Calculated properties

Formula	Symmetry	System	Theory	Remark	Result
Ti2TaVGe4Si4	C222	-	r2SCAN	-	calculated density 6.917 g/cc; nearest-neighbor distance averaged over all atoms 2.549 Å; cell parameter a 8.403 Å; unit cell dimension b 8.607 Å; c lattice constant 4.850 Å; mean bond length at the Ta site for 10-fold coordination 2.744 Å
Pd4S	No. 114	(100)-oriented surface, t_film = 7.6 Å	PBE	-	WF 4.8 eV
Au2BiSn	P-6m2	-	PBE	-	cell volume per atom 25 Å3/atom
FeB-type YNi	Pnma	(010) surface, 4.1 Å film	r2SCAN	doubtful	electronic DOS in a window of about ±0.2 eV centered on the Fermi energy 0.439 states/eV per atom
Na3SbSe2S2	No. 42	-	PET-OMat-S (machine-learned potential)	-	GH 8.75 GPa; Young's modulus E in the Hill approximation 22.37 GPa; highest zone-center phonon frequency of the computed cell 364.0 cm^-1; isotropic Poisson ratio (VRH) 0.278; isotropic aggregate VP 2.931 km s⁻¹; polycrystalline transverse sound velocity 1.624 km s⁻¹
ordered InSe0.5S0.5	No. 160	-	PET-OMat-S+D3(BJ) (machine-learned potential)	-	lowest zone-center optical phonon frequency (negative if imaginary) 38.21 cm^-1
HfPtS2Te2	No. 6	selenium substitutional on sulfur (next to 1 Hf and 2 Pt), 1/8 substitution	rev-vdW-DF2	-	substitutional energy 0.2 eV
TaSnS2	P63/mmc	neutral S vacancy, 32-atom cell	PBEsol	-	electronic DOS in a window of about ±0.4 eV centered on the Fermi energy 0.334 states/eV per atom
Ge3Si3N8	Pm	neutral Ge vacancy (site 3 of 3), 28-atom cell, from the pure elements	rVV10	doubtful: it includes the strain energy of another functional's geometry	energy of formation 8.7 eV
α-Si3N4	P31c	neutral Si vacancy (site 2 of 2), 28-atom cell	PBE	-	net magnetic moment of the simulation cell (spin only) 4 μB; max. atomic spin moment ms 0.602 μB
TaVNb2Se10	No. 6	-	r2SCAN	doubtful: so small a gap may close between the k-points	computed E_gap 0.1 eV
Na2MgSeS	No. 24	-	PBEsol+D3(BJ)	doubtful	hole effective mass (harmonic mean over directions) 3.550 m₀
ordered In0.25Al0.5Ga0.25As0.75Sb0.25	No. 8	-	SevenNet-l3i5+D3(BJ) (machine-learned potential)	-	heat of formation -0.2 eV atom⁻¹
Fe	No. 225	-	WC	doubtful	electronic DOS in a window of about ±0.2 eV centered on the Fermi energy 1.603 states/eV per atom; average band velocity magnitude at EF 3.790 10⁵ m/s
SnSi3C4	P-43m	P substituting for Si, 1 in 12	PBEsol	-	computed maximum gap around the Fermi energy 1.603 eV; computed energy gap between occupied and unoccupied states 0.000 eV
Au2CuSn3	No. 164	(10-10)-oriented surface, t_film = 3.7 Å	r2SCAN	-	WF 4.5 eV